First-principles data

BaCo₂F₆ (P3̄1m, No. 162)
functional: PBEsol
maximum spin magnetic moment on a single atom: 2.627 μ_B

L12 MnNi3 (Pm-3m)
functional: r2SCAN+rVV10
maximum spin magnetic moment on a single atom: 3.612 μ_B
observed: ordered moment = 3.18 μB (for Mn, ordered alloy, average Mn moment)

Ca₂MnO₃ (P3̄m1, No. 164), bismuth replacing manganese (Bi_{Mn}), 1 in 4
functional: r2SCAN
maximum spin magnetic moment on a single atom: 4.514 μ_B

SrCuCo₂F₈ (Cmmm, No. 65), (010) surface plane, 3.6 Å film
functional: HISS
maximum spin magnetic moment on a single atom: 2.739 μ_B